Calculated properties

With HSE06, we obtain for the (110) surface of ScHfRuCo (space group F-43m) (4.4 Å film) (remark: doubtful: it includes the strain energy of another functional's geometry) a γ_surf of 2.19 J/m². Calculations on the (110) surface of Pt4NiAu (space group P4/mmm) (7.8 Å film) with WC (remark: doubtful: it includes the strain energy of another functional's geometry) yield a γ_surf of 2.31 J/m². Calculations on the (010) surface of Ca₃Ni₂Ga₃ (space group C2/m) (10.2 Å slab) with r2SCAN+rVV10 yield a γ_surf of 1.43 J/m². Calculations on MgAgInSeS₂ (space group Cm) with PBEsol yield a polycrystalline shear modulus in the Voigt-Reuss-Hill approximation of 15.06 GPa, a Hill-averaged Young's modulus of 41.53 GPa, a highest Γ-point phonon frequency of the simulation cell of 353.1 1/cm, an energy relative to the composition-weighted average of MgAgInSe₃ and MgAgInS₃ in their Cm forms of 11.2 meV atom⁻¹, a VRH Poisson's ratio of 0.378 and a polycrystalline longitudinal sound velocity of 4.184 km/s. With r2SCAN, we obtain for Ag₂CuSnTe₄ (space group I4̄2m) a K_0 of 47 GPa. Calculations on a Sb-for-Se substitution (3-fold site) in Cs₂BaCd₂Se₄ (space group C2/m) (on 1 of 12 sublattice sites) with DSH yield a computed HOMO-LUMO gap of 1.579 eV, a net spin magnetic moment per cell of 1 μB and a maximum site-projected spin moment of 0.488 μB. With PET-OMat-S+D3(BJ) (machine-learned potential), we obtain for a Ge-for-As substitution (site 1 of 3) in ordered In₀.₄Ga₀.₆As₀.₆Sb₀.₄ (space group Cm) (on 1 of 9 sublattice sites) a ΔE_sub of 0.65 eV. Calculations on a neutral Ba vacancy in Ba2ScHfO6 (space group Fm-3m) (30-atom cell) with r2SCAN yield a mean outward NN displacement Δr around the defect of 0.068 Å and a largest atomic shift in the host crystal of 0.103 Å. Calculations on an Al-for-Ga substitution (site 1 of 5) in Ba₂CuGa₇ (space group C222) (on 1 of 21 sublattice sites) with r2SCAN+SOC (remark: doubtful) yield an electronic DOS in a window of about ±0.4 eV centered on the Fermi energy of 0.332 states/eV per atom. With PET-MAD-S 1.6 (machine-learned potential), we obtain for Pb₃CdS₄ (space group Pm3̄m) a K_0 of 60 GPa. Calculations on ordered GaP₀.₂As₀.₄Sb₀.₄ (space group I4̄m2) with PBEsol yield a softest optical mode frequency at q = 0 (negative if unstable) of 46.92 1/cm. With PET-OMAD-S+D3(BJ) (machine-learned potential), we obtain for a two-dimensional (2D) nanosheet of ordered ReS₀.₅Te₁.₅ (space group P1̄) (1L) a ΔE_f of -0.04 eV per atom. With rev-vdW-DF2, we obtain for a neutral S-site vacancy (site 6 of 10) in TaMo₄S₁₀ (space group Cm) (30-atom supercell, elemental reference states) (remark: doubtful: it includes the strain energy of another functional's geometry) a defect formation enthalpy ΔH_f of 3.33 eV. Calculations on an As-for-Cu substitution in wurtzstannite copper zinc silicon selenide (on 1 of 8 sublattice sites) with evGW0@r2SCAN yield a computed largest E_g near the Fermi energy of 1.387 eV and a computed HOMO-LUMO gap of 1.387 eV. Measurements on undoped Cu2ZnSiSe4 (wurtz-stannite, Pmn21) find a band gap of 2.2 eV (300 K, indirect). With r2SCAN, we obtain for La2Cu2O5 (space group C2/m) an electronic DOS in a window of about ±0.4 eV centered on the Fermi energy of 0.223 states/eV per atom. Calculations on a F-for-O substitution in lanthanum titanium trioxide (space group R3̄c) (on 1 of 18 sublattice sites) with HSE06 yield an electronic DOS in a window of about ±0.4 eV centered on the Fermi energy of 0.249 states/eV per atom. Calculations on MgScAg₁₀ (space group Imm2) with BLYP (remark: doubtful: it includes the strain energy of another functional's geometry) yield a ΔE_f of -0.08 eV per atom. Calculations on a S-for-N substitution (next to 3 Ta and 3 Ti) in Ti₃TaAl₂N₂ (space group P3m1) (on 1 of 8 sublattice sites) with r2SCAN+D3(BJ) yield an electronic DOS in a window of about ±0.4 eV centered on the Fermi energy of 0.436 states/eV per atom. Calculations on a C-for-N substitution (site 4 of 4) in TiMo₇N₈ (space group P6̄m2) (doped with 12.5% carbon) with WC yield an electronic DOS in a window of about ±0.4 eV centered on the Fermi energy of 0.453 states/eV per atom. With r2SCAN+D3(BJ), we obtain for the (001) surface of InTaO4 (space group C2/m) (6.6 Å film) an electron affinity χ of 5.71 eV. Calculations on the (0001) surface of C40 tantalum digermanide (space group P6₄22) (6.7 Å slab) with r2SCAN yield a γ_surf of 1.87 J/m². With PBEsol, we obtain for the (101̄0) surface of Na₃Ba₃AsSb₂ (space group P6̄2m) (7.2 Å slab) an ionization energy of 2.95 eV. With r2SCAN, we obtain for Ag4Fe2Sn2Se7S (space group Pm) (remark: not the ground state) a net spin moment of 0.50 μB/atom. With r2SCAN+rVV10, we obtain for PtTeSe₃S (space group P1) an atomic volume of 24.0 Å³/atom.